hybrid DFT (HSE06) gives a neutral aluminum antisite on the titanium site (site 3 of 5) in Ti$_5$NbAl$_2$C$_4$ in P3m1 (48 atoms per supercell, pure elements as reference) (remark: doubtful: it includes the strain energy of another functional's geometry) a formation enthalpy of 2.0 eV.
WC gives the (0001) facet of IrCu$_2$ in P$\bar{3}$m1 (6.3 Å thick) a work function φ of 5.2 eV.
hybrid DFT (HSE06) gives a nickel substitutional on platinum in CoPtGe$_4$ in R$\bar{3}$m (1 of 4 replaced) a density of states within about 0.4 eV of the Fermi energy of 0.222 states/eV per atom.
LAK gives neutral interstitial barium in Ba$_2$SrBr$_6$ in P31m (27 atoms per supercell, pure elements as reference) (remark: doubtful: it includes the strain energy of another functional's geometry) a formation enthalpy of 2.9 eV.
DFT (r2SCAN) predicts that the (010) facet of Ge$_3$Si in Pmc2$_1$ (d$_{slab}$ = 13.7 Å, hydrogen termination) has an ionization potential (IP) of 4.4 eV.
DFT (r2SCAN) gives Ti3Ru3Ir2PtSn3 in Imm2 a bulk modulus B$_0$ of 220 GPa.
WC predicts that a neutral hafnium vacancy (6-fold site) in Hf$_4$C$_3$Ge in P6$_3$/mmc (48-atom simulation cell) has a density of states within about 0.4 eV of the Fermi energy of 0.220 states/eV per atom.
r2SCAN+SOC gives Mg$_6$PtAg$_2$ in P$\bar{3}$m1 a density of states within about 0.2 eV of the Fermi energy of 0.278 states/eV per atom.
DFT (PBEsol) gives a palladium substitutional on cobalt (site 1 of 2) in Fe$_5$Co$_3$B$_8$ in Cm (1 of 6 replaced) a density of states within about 0.4 eV of the Fermi energy of 0.714 states/eV per atom, a spin polarisation in the vicinity of the Fermi level of -54.55 %, a total spin moment per cell of 9.572 Bohr magnetons and a maximum local spin moment of 1.229 Bohr magnetons.
DFT (r2SCAN) predicts that the (10$\bar{1}$0) facet of TeO$_3$ (tellurium trioxide) in R$\bar{3}$c (5.7 Å thick) has an ionization potential (IP) of 8.9 eV.
DFT (PBEsol) predicts that CuAgAl$_2$O$_4$ in P2/m has a formation energy referenced to the R$\bar{3}$m phases of CuAlO$_2$ and AgAlO$_2$ of 14.78 meV atom⁻¹.
DFT (PBEsol) gives LaZrPd2Sb2 in P-3m1 (remark: without LO-TO splitting) a highest phonon wavenumber at q = 0 (without LO–TO splitting) of 183 cm-1.
DFT (PBEsol) gives RhAuCu$_2$ in P4/mmm a Debye characteristic temperature from elastic data of 280.1 K.
DFT (PBEsol) gives a boron substitutional on carbon in Hf$_2$ZrC$_2$ in R$\bar{3}$m (1 of 14 replaced) a density of states within about 0.4 eV of the Fermi energy of 0.490 states/eV per atom.
HSE06+D3(BJ) gives SrBi$_2$O$_4$ in C2/m a calculated largest gap near E$_F$ of 3.970 eV and a calculated E$_{LUMO}$ − E$_{HOMO}$ of 3.970 eV.
hybrid DFT (HSE06) gives the (100) facet of MoCoNi$_2$Si$_5$ in Imm2 (7.6 Å thick) a calculated E$_{gap}$ of 0.0 eV.